DFT results

Q: What does r2SCAN ΔSCF on r2SCAN+rVV10 geometries give for a Si atom (in C3H11HfO3Si; bonded to O and 3 C) of the adsorbed product of the step Hf-O-H* + SiMe3(NMe2) → Hf-O-SiMe3* + HNMe2 (earlier: HfCl4 binds at O-H and loses Cl as HCl, then H2O replaces the grafted group's Cl with OH, releasing HCl (three times)) on α-cristobalite SiO2(101) surface with 4.9 single silanol groups per nm² (adsorbate coverage of 0.61 per nm²) (remark: its lab check passed, but had no case like this; the product may have lower forms)?
A: The silicon 2p3/2 ionisation energy referred to the adsorbate-free surface's vacuum level after calibration against a single measured line is 106.13 eV, the Si 2p3/2 relative binding energy (substrate line set to zero) is -2.52 eV, the initial-state contribution to the substrate-referenced silicon 2p3/2 binding-energy shift is -2.15 eV and the relaxation contribution to the Si 2p3/2 chemical shift with respect to the substrate peak is -0.37 eV.

Task: estimate the PBEsol ΔSCF on r2SCAN+rVV10 geometries result for a surface Si atom (bonded to 3 Si, and to P of the adsorbate; 0.5 Å below the adsorbate-free surface's top heavy atom) beside intact adsorbed PCl3 on bare Si(100) slab with p(2×2) dimer buckling (adsorbate coverage of 0.85 per nm²) (remark: its lab check passed, but had no case like this; at best metastable, as a reacted form is lower).
Answer: silicon 2p3/2 ionisation energy referred to the adsorbate-free surface's vacuum level after calibration against a single measured line 104.90 eV and Si 2p3/2 relative binding energy (substrate line set to zero) 0.56 eV